First-principles data

Compound, Space group, Case, Method, a_iso(¹⁴N) [MHz], Nitrogen-14 anisotropic hyperfine parameter (A∥ − a)/2 [MHz], Quadrupolar coupling constant CQ for nitrogen-14 [MHz], Spin-up minus spin-down electron count in the atom's Voronoi cell [electrons]
β-Si3N4, P63/m, "B on Si's site next to C on N's site, charge -1, spin 1/2, on the N site with 3 Si at a mean 1.73 Å, about Cs symmetry, nucleus: N with 3 Si at 1.72 to 1.74 Å, 2.92 Å from the atom with the most spin, mean of 2 alike", PBEsol on HSE06 geometries, 2.51, 0.81, -2.17, 0.013
aluminium nitride, -, "N-site O neighboring an Al monovacancy (ON–VAl), charge 0, spin 1, about Cs symmetry, nucleus: N with 3 Al at 1.87 to 1.88 Å, with the most spin, mean of 2 alike", DD-PBE0 on HSE06 geometries, 14.5, 17.4, 5.11, 0.764